First-principles data

| formula | symmetry | case | method | remark | result |
|---|---|---|---|---|---|
| Ca3Ag2AuPSb2 | Amm2 | - | PBEsol | - | volume 22 Å³/atom |
| Sr4IrO6 | R-3c | - | PBEsol | - | largest spin moment on one atom 0.484 μB |
| ZnNa₂PH(100) | P2₁/m, #11 | 12.0 Å slab | HSE06 | - | ionization potential 2.5 eV |
| AlPt₂Mg | I4/mmm, #139 | - | r²SCAN | - | density of states within about 0.2 eV of the Fermi level 0.234 states/eV per atom; mean Fermi velocity 10.17 10⁵ m/s |
| YAl3N4 | Pm-3m | - | RPA@r2SCAN | doubtful: the cell and its end members may not have kept one structure | energy of mixing from YN and AlN in the Fm-3m structure 465.5 meV/atom |
| VSbRh₆ | P4/mmm, #123 | - | r²SCAN | - | volume 14 Å³/atom |
| GaAlNa₄F₁₀ | C2/m, #12 | - | r²SCAN | - | volume 12 Å³/atom |
| Au3Ag2In | Pmmn | (100) surface, 7.2 Å film | HSE06 | doubtful | work function 4.7 eV |
| YPd2Sn2 | P4/nmm | - | PET-OMat-S (machine-learned potential) | - | elastic constant C44 19.31 GPa; Poisson's ratio (Hill average) 0.417; longitudinal speed of sound in a polycrystal 3.756 km/s; transverse speed of sound in a polycrystal 1.414 km/s; elastic Debye temperature 170.4 K |
| GaAlTe₂ | Cm, #8 | - | rVV10 | doubtful: it relaxed to a cell whose proportions differ from the given one's by over 8% | electron effective mass 0.25 m_e |
| AgHS(110) | Ama2, #40 | 4.3 Å slab | r²SCAN | - | distance between the film's outermost nuclei 4.867 Å; shortest distance between two atoms 1.348 Å |
| MoNb₃CN₂ | Immm, #71 | - | PBEsol | - | lowest optical phonon at the zone centre (negative if imaginary) 131.7 cm⁻¹ |